Calculated properties

SnGe2Te3 (P-3m1); HSEsol; computed band gap: 0.26 eV